Q: What does PBE+D3(BJ) give for LaOI (P4/nmm)?
A: The shear modulus (Hill average) is 23.46 GPa, the Young's modulus (Hill average) is 56.63 GPa, the elastic constant C11 is 106.5 GPa, the elastic constant C12 is 27.92 GPa, the elastic constant C13 is 17.96 GPa and the elastic constant C33 is 24.56 GPa.

Q: What does PET-OMAD-S (machine-learned potential) give for ordered Zn₀.₅Cd₀.₅Te₀.₂₅Se₀.₅S₀.₂₅ (P2)?
A: The shear modulus (Hill average) is 19.84 GPa, the Young's modulus (Hill average) is 53.14 GPa, the highest zone-centre vibration of the computed cell is 263.0 cm⁻¹, the energy of mixing from Zn4TeSe2S and Cd4TeSe2S in the P-42m structure is 11.36 meV/atom, the Poisson's ratio (Hill average) is 0.339 and the longitudinal speed of sound in a polycrystal is 3.866 km/s.

Task: estimate the PBE result for antiperovskite SnCa₃O (remark: doubtful).
Answer: shear modulus (Hill average) 44.40 GPa, Young's modulus (Hill average) 105.8 GPa, elastic constant C11 105.5 GPa, elastic constant C12 33.00 GPa, elastic constant C44 50.84 GPa and Poisson's ratio (Hill average) 0.192

Q: What does MACE-MPA-0 (machine-learned potential) give for monoclinic GaInO₃?
A: The shear modulus (Hill average) is 54.22 GPa, the Young's modulus (Hill average) is 142.0 GPa, the Poisson's ratio (Hill average) is 0.309, the longitudinal speed of sound in a polycrystal is 5.718 km/s, the transverse speed of sound in a polycrystal is 3.005 km/s and the elastic Debye temperature is 427.0 K.

Q: What does PBEsol give for titanium orthosilicate (F4̄3m)?
A: The shear modulus (Hill average) is 25.95 GPa, the Young's modulus (Hill average) is 72.48 GPa, the highest zone-centre vibration of the computed cell is 1137 cm⁻¹, the Poisson's ratio (Hill average) is 0.396, the longitudinal speed of sound in a polycrystal is 8.953 km/s and the transverse speed of sound in a polycrystal is 3.710 km/s.

Q: What does PET-OMat-S (machine-learned potential) give for Al₆Ag₃Nb₄Si₃ (Pmm2)?
A: The shear modulus (Hill average) is 68.06 GPa, the Young's modulus (Hill average) is 172.6 GPa and the highest zone-centre vibration of the computed cell is 408.6 cm⁻¹.

Q: What does PBEsol give for gallium monotelluride (I4/mcm) (remark: doubtful)?
A: The shear modulus (Hill average) is 22.16 GPa, the Young's modulus (Hill average) is 53.96 GPa, the elastic constant C11 is 49.40 GPa, the elastic constant C12 is 19.14 GPa, the elastic constant C13 is 18.50 GPa and the elastic constant C33 is 81.80 GPa.

Q: What does PET-MAD-S 1.6 (machine-learned potential) give for ordered GeS₀.₂₅Te₀.₇₅ (Cm)?
A: The shear modulus (Hill average) is 21.10 GPa, the Young's modulus (Hill average) is 51.53 GPa and the Poisson's ratio (Hill average) is 0.221.